First-principles data

| compound | case | method | remark | result |
|---|---|---|---|---|
| amorphous In2O3 | In atom (bonded to 6 O; 2.66 Å from the defect) (the lower in coupling of 2 such) at an O vacancy holding two H (charge +2; as one H on metal and a hydroxyl; the missing O was bonded to 4 In; nearest metals In at 2.0 Å, In at 2.3 Å, In at 2.4 Å, In at 3.0 Å and In at 3.7 Å) | LAK on r2SCAN geometries | such values missed their lab check, which had only other elements; a learned potential made the glass | C_Q(¹¹⁵In) -164 MHz |
| amorphous InGaZnO4 (cooled at 3 K/ps) | In atom (bonded to 5 O at 2.02 to 2.21 Å), defect-free, quenched sample 4 | r2SCAN with semicore states | such values missed their lab check, which had only other elements; a learned potential made the glass | C_Q(¹¹⁵In) -283 MHz |
| amorphous 2:1:2 indium-gallium-zinc oxide | In atom (bonded to 5 O; 3.86 Å from the defect) at an O vacancy (charge +2; the missing O was bonded to 2 In, 1 Ga and 1 Zn; nearest metals Zn at 1.9 Å, Ga at 2.0 Å, In at 2.4 Å, In at 2.6 Å and Ga at 3.3 Å) | r²SCAN | such values missed their lab check, which had only other elements; a learned potential made the glass | C_Q(¹¹⁵In) 255 MHz; quadrupolar asymmetry 0.86 |
| amorphous 4:1:1 indium-gallium-zinc oxide | In atom (bonded to 5 O at 2.08 to 2.21 Å), melt-quench model no. 2, without defects | HSE06 on r2SCAN geometries | such values missed their lab check, which had only other elements; a learned potential made the glass; the sign means little, as η is near 1 | C_Q(¹¹⁵In) 198 MHz |
| amorphous 2:1:1 indium-gallium-zinc oxide | In atom (bonded to 6 O at 2.07 to 2.42 Å), melt-quench model no. 6, without defects | r²SCAN | such values missed their lab check, which had only other elements; a learned potential made the glass | C_Q(¹¹⁵In) 309 MHz; quadrupolar asymmetry 0.35 |
| amorphous In-Zn-O with In:Zn = 1:2 | In atom (bonded to 6 O at 2.12 to 2.23 Å), melt-quench model no. 2, without defects | HSE06 on r2SCAN geometries | such values missed their lab check, which had only other elements; a learned potential made the glass; the sign means little, as η is near 1 | C_Q(¹¹⁵In) 128 MHz |
| amorphous In-Zn oxide (In:Zn = 2:1) | In atom (bonded to 6 O at 2.05 to 2.30 Å), defect-free, quenched sample 2 | HSE06 on r2SCAN geometries | such values missed their lab check, which had only other elements; a learned potential made the glass | C_Q(¹¹⁵In) -180 MHz |
| amorphous In-Ga oxide (In:Ga = 1:1) | In atom (bonded to 6 O; 3.68 Å from the defect) at interstitial H (charge +1; as a hydroxyl; nearest metals Ga at 2.4 Å, In at 2.7 Å, In at 2.8 Å, Ga at 3.1 Å and Ga at 3.3 Å) | HSE06 on r2SCAN geometries | such values missed their lab check, which had only other elements; a learned potential made the glass | C_Q(¹¹⁵In) 270 MHz |
| amorphous In-Zn-O with In:Zn = 1:1 | In atom (bonded to 6 O; 2.57 Å from the defect) at interstitial H (charge -1; as a hydroxyl; nearest metals In at 2.6 Å, In at 2.6 Å, Zn at 2.7 Å, In at 2.7 Å and In at 2.9 Å) | HSE06 on r2SCAN geometries | such values missed their lab check, which had only other elements; a learned potential made the glass; it may ionize in a larger cell; metals trap two of the electrons, and in HSE06 such forms are almost never as stable as charge +1 | C_Q(¹¹⁵In) 263 MHz |
| amorphous In-Ga-Zn oxide (In:Ga:Zn = 3:1:1) | In atom (bonded to 5 O and 1 H; to 5 O without the defect; 2.00 Å from the defect) at an O vacancy holding one H (charge -1; as H on metal; the missing O was bonded to 2 In and 1 Zn; nearest metals Ga at 1.1 Å, Zn at 1.8 Å, Zn at 2.0 Å, In at 3.3 Å and Zn at 3.4 Å) | r²SCAN | such values missed their lab check, which had only other elements; a learned potential made the glass; it may ionize in a larger cell; metals trap two of the electrons, and in HSE06 such forms are almost never as stable as charge +1; the sign means little, as η is near 1 | C_Q(¹¹⁵In) -133 MHz; quadrupolar asymmetry 0.97 |
| amorphous 3:1:2 indium-gallium-zinc oxide | In atom (bonded to 5 O; 3.68 Å from the defect) at an O vacancy (charge 0; the missing O was bonded to 4 In; nearest metals In at 1.7 Å, In at 2.1 Å, In at 2.2 Å, In at 2.4 Å and Ga at 3.4 Å) | r²SCAN | such values missed their lab check, which had only other elements; a learned potential made the glass; includes a lasting rearrangement of the glass | C_Q(¹¹⁵In) 133 MHz; quadrupolar asymmetry 0.69 |
| amorphous 2:1:3 indium-gallium-zinc oxide | In atom (bonded to 6 O; 2.49 Å from the defect) at interstitial H (charge -1; as a hydroxyl; nearest metals Zn at 2.3 Å, Zn at 2.4 Å, Zn at 2.5 Å, In at 2.5 Å and Zn at 2.7 Å) | HSE06 on r2SCAN geometries | such values missed their lab check, which had only other elements; a learned potential made the glass; it may ionize in a larger cell; metals trap two of the electrons, and in HSE06 such forms are almost never as stable as charge +1; includes a lasting rearrangement of the glass | C_Q(¹¹⁵In) -163 MHz |